First-principles data

- monoclinic HfO2 (P21/c), interstitial N next to interstitial N, charge +1, spin 1/2, about C1 symmetry, nucleus: O with 3 Hf at 2.04 to 2.12 Å, 2.53 Å from the atom with the most spin: HSE06 (remark: this charge is never the stable one) oxygen-17 hyperfine interaction tensor eigenvalue closest to zero -5.80 MHz, ¹⁷O principal hyperfine coupling constant (middle by magnitude) -5.93 MHz, ¹⁷O HFC principal value Aii (greatest in magnitude) -18.7 MHz, core-polarisation term of the isotropic ¹⁷O HFCC 3.28 MHz